[TM] orthorhombic Cu3Li2Ni3 [No. 69] (remark: doubtful: the cell and its end members may not have kept one structure): energy of mixing from LiCu3 and LiNi3 in the Pm-3m structure = 15.26 meV/atom